## AuPt2Sc3 (P4/mmm, #123), neutral antisite Pt on the Au sublattice (PtAu), 24-atom supercell, elemental reference states
PET-OMat-S (machine-learned potential) results
formation energy E_f: -0.7 eV

## ordered HfS1.6Se0.4, neutral Hf vacancy (VHf) (next to 4 S and 2 Se) in a sheet, 30-atom supercell, elemental reference states
PET-OMat-S (machine-learned potential) results
remark: doubtful: the cell, or its vacuum, may be too small for this result
formation energy E_f: 6.8 eV

## BiInRbH (R3m, #160), neutral Bi vacancy (VBi), 32-atom supercell, elemental reference states
N12 results
remark: doubtful: it includes the strain energy of another functional's geometry
formation energy E_f: 1.7 eV

## Ga2In2PAs3 (P3m1, #156), neutral antisite Ga on the P sublattice (GaP), 32-atom supercell, elemental reference states
mBEEF results
remark: doubtful: it includes the strain energy of another functional's geometry
formation energy E_f: 1.9 eV

## Ga3Al2As4Sb (Cm), neutral Al vacancy (site 1 of 2), 30-atom cell, from the pure elements
DFT (r2SCAN) results
formation energy E_f: 3.8 eV

## Cd3Zn2SSe4 (Cm), neutral Cd vacancy (next to 3 S and 1 Se), 30-atom cell, from the pure elements
DFT-PBEsol results
formation energy E_f: 3.6 eV

## Cd8S3Se3Te2 (Pm), neutral Se-on-S antisite (site 1 of 2), 32-atom cell, from the pure elements
DFT (r2SCAN) results
formation energy E_f: 0.1 eV

## Zr4BN2 (P2_1/m, #11), neutral N vacancy (VN), 28-atom supercell, elemental reference states
hybrid DFT (HSE06) results
remark: doubtful: it includes the strain energy of another functional's geometry
formation energy E_f: 4.1 eV